Computed values

Within r2SCAN with HSE06 band edges, NbSi$_2$/GaN(000$\bar{1}$) (remark: this method failed its lab check) is found to have an n-type SBH of 0.85 eV and a p-type SBH of 2.30 eV.

Sc$_3$Si$_5$/InGaAs$_2$(001) was studied in r2SCAN with HSE06 band edges (remark: this method failed a lab check: a barrier's change between two contacts on one III–V crystal; this method failed a lab check: a barrier's change between two nitrides or other such compounds on Si or Ge), where its n-type SBH equals -0.23 eV and its p-type SBH equals 0.75 eV.

Within r2SCAN+rVV10 with HSE06 band edges, VSe$_2$/single-layer PtS$_2$ (remark: this method failed a lab check: a barrier's change between two contacts, against spectra) is found to have an n-type SBH of 0.956 eV and a p-type SBH of 1.695 eV.

Sm/BP(110) was studied in r2SCAN with HSE06 band edges (remark: this method failed a lab check: a barrier's change between two contacts on one III–V crystal; this method failed a lab check: a barrier's change between two nitrides or other such compounds on Si or Ge; 4f levels left out), where its n-type SBH equals 1.40 eV and its p-type SBH equals 0.54 eV.

Within r2SCAN+rVV10 with HSE06 band edges, the interface between Ag(111) and Nb$_2$O$_5$(100) (B-type pentoxide type) is found to have an n-type SBH of 0.34 eV.

the interface between Pb(111) and LaAlO$_3$(10$\bar{1}$4) (rhombohedral perovskite type) was studied in r2SCAN+rVV10 with HSE06 band edges, where its n-type SBH equals 1.42 eV.

monolayer arsenene on Ni(110) was studied in r2SCAN+rVV10 with HSE06 band edges (remark: the sheet didn't stay whole; this method failed a lab check: a barrier's change between two contacts, against spectra), where its n-type SBH equals 1.241 eV and its p-type SBH equals 0.863 eV.

Within r2SCAN with HSE06 band edges, TiRh3 on 4H-SiC(0001) (remark: this method failed its lab check) is found to have an n-type SBH of 1.44 eV and a p-type SBH of 1.70 eV.